First-principles data

gas-phase dissociative ionization e⁻ + InMe3 → InMe2⁺ + CH3 + 2 e⁻ by B2GP-PLYP-D3(BJ)//ωB97X-D3(BJ) (remark: not checked against measurements) => 0 K thermochemical limit for the reaction 8.41 eV
the gas-phase dissociative electron attachment e⁻ + TaOI → TaI⁻ + O by PBE0-D3(BJ)//ωB97X-D3(BJ) (remark: not checked against measurements; a ground state's spin is unsure) => 0 K thermochemical limit for the reaction 6.55 eV
gas-phase dissociative electron attachment e⁻ + TeH(iPr) → Te(iPr) + H⁻ by B2GP-PLYP-D3(BJ)//ωB97X-D3(BJ) (remark: not checked against measurements; a structure keeps a stray imaginary mode) => 0 K thermochemical limit for the reaction 2.11 eV
the gas-phase dissociative electron attachment e⁻ + BCl2(O2CH) → BCl(O2CH)⁻ + Cl by PBE0-D3(BJ)//ωB97X-D3(BJ) (remark: not checked against measurements) => 0 K thermochemical limit for the reaction 3.23 eV
electron-induced ion-pair dissociation of gaseous SnCl3(NC4H8) into the SnCl3⁻ anion and a rearranged NC4H8⁺ cation, ligand: pyrrolidino by B2GP-PLYP-D3(BJ)//ωB97X-D3(BJ) (remark: not checked against measurements) => 0 K thermochemical limit for the reaction 3.60 eV
gas-phase dissociative electron attachment e⁻ + Mo(NtBu)(NMe2) → Mo(NtBu) + NMe2⁻ by ωB97M-V//ωB97X-D3(BJ) (remark: not checked against measurements; a ground state's spin is unsure) => 0 K thermochemical limit for the reaction 2.98 eV
ionizing collision of an electron with a free CHFClBr molecule producing CFClBr + H⁺ + 2e by r2SCAN-D4//ωB97X-D3(BJ) => 0 K thermochemical limit for the reaction 17.47 eV
the gas-phase dissociative electron attachment e⁻ + SiF2Cl2 → SiFCl2⁻ + F by B2GP-PLYP-D3(BJ)//ωB97X-D3(BJ) (remark: not checked against measurements) => 0 K thermochemical limit for the reaction 3.97 eV
electron-impact cracking of SiOCl gas to SiO⁺ + Cl + 2e⁻ by ωB97M-V//ωB97X-D3(BJ) (remark: not checked against measurements) => 0 K thermochemical limit for the reaction 13.26 eV
gas-phase dissociative electron attachment e⁻ + HfCl3(acac) → HfCl2(acac)⁻ + Cl, acac: acetylacetonato by PBE0-D3(BJ)//ωB97X-D3(BJ) (remark: not checked against measurements; a ground state's spin is unsure) => 0 K thermochemical limit for the reaction 3.40 eV
formation of the SiI2⁺/Cl⁻ ion pair in electron collisions with free SiClI2 molecules by r2SCAN-D4//ωB97X-D3(BJ) (remark: not checked against measurements) => 0 K thermochemical limit for the reaction 8.09 eV
gas-phase ion-pair formation e⁻ + NHtBu → NtBu⁺ (rearranged) + H⁻ + e⁻, parent molecule: tert-butylaminyl radical by B2GP-PLYP-D3(BJ)//ωB97X-D3(BJ) (remark: not checked against measurements) => 0 K thermochemical limit for the reaction 9.07 eV
gas-phase dissociative ionization e⁻ + Zr(MeCp)2Me(OMe) → Zr(MeCp)2Me⁺ + OCH3 + 2 e⁻ by r2SCAN-D4//ωB97X-D3(BJ) (remark: not checked against measurements) => 0 K thermochemical limit for the reaction 9.78 eV
electron-impact cracking of RuCl3Br gas to RuCl2Br⁺ + Cl + 2e⁻ by CCSD(T)//ωB97X-D3(BJ) (remark: not checked against measurements; some of this molecule's thresholds have a large triples correction; a ground state's spin is unsure) => 0 K thermochemical limit for the reaction 11.76 eV
the gas-phase dissociative ionization e⁻ + Si(NEt2)(OMe)2 → Si(NEt2)(OMe) + OCH3⁺ (rearranged) + 2 e⁻ by r2SCAN-D4//ωB97X-D3(BJ) (remark: not checked against measurements) => 0 K thermochemical limit for the reaction 10.25 eV
the gas-phase ion-pair formation e⁻ + Co(CO)(NO)(CNMe) → Co(NO)(CNMe)⁻ + CO⁺ + e⁻, CNMe: methyl isocyanide by PBE0-D3(BJ)//ωB97X-D3(BJ) (remark: not checked against measurements) => 0 K thermochemical limit for the reaction 14.41 eV
formation of the Hf(OH)⁺/Cl⁻ ion pair in electron collisions with free HfCl(OH) molecules by CCSD(T)//ωB97X-D3(BJ) (remark: not checked against measurements; the spin-orbit correction may lower a closed shell slightly too much) => 0 K thermochemical limit for the reaction 8.17 eV
gas-phase dissociative ionization e⁻ + SiH(OMe) → SiH⁺ + OCH3 + 2 e⁻ by ωB97M-V//ωB97X-D3(BJ) (remark: not checked against measurements) => 0 K thermochemical limit for the reaction 12.39 eV
CoCl2⁺ + OH + 2e⁻ channel in electron ionization of gas-phase CoCl2(OH) by ωB97M-V//ωB97X-D3(BJ) (remark: not checked against measurements) => 0 K thermochemical limit for the reaction 12.54 eV
gas-phase ion-pair formation e⁻ + Cu(thd) → Cu⁺ + thd⁻ + e⁻, thd: 2,2,6,6-tetramethyl-3,5-heptanedionato by PBE0-D3(BJ)//ωB97X-D3(BJ) (remark: not checked against measurements) => 0 K thermochemical limit for the reaction 8.50 eV
dissociative electron attachment to gas-phase Al(OH) giving OH⁻ and Al by PBE0-D3(BJ)//ωB97X-D3(BJ) (remark: not checked against measurements) => 0 K thermochemical limit for the reaction 3.82 eV
the gas-phase dissociative ionization e⁻ + SnCl2(OMe2) → SnCl2⁺ + Me2O + 2 e⁻ by r2SCAN-D4//ωB97X-D3(BJ) (remark: not checked against measurements) => 0 K thermochemical limit for the reaction 10.56 eV
the gas-phase dissociative electron attachment e⁻ + Pd(PF3) → Pd + PF3⁻ by r2SCAN-D4//ωB97X-D3(BJ) (remark: not checked against measurements) => 0 K thermochemical limit for the reaction 2.61 eV
the gas-phase dissociative electron attachment e⁻ + BCl(OiPr) → B(OiPr) + Cl⁻ by r2SCAN-D4//ωB97X-D3(BJ) (remark: not checked against measurements) => 0 K thermochemical limit for the reaction -0.03 eV